Simulation summary

compound  space group  method  DOS near E$_F$ (about ±0.4 eV) [states/eV per atom]  spin polarization ratio near the Fermi energy [%]  highest spin magnetic moment among all atomic sites [μB]
monoclinic Fe$_2$Co$_3$Pt$_4$  C2/m, #12  HSE06  0.327  -33.26  3.616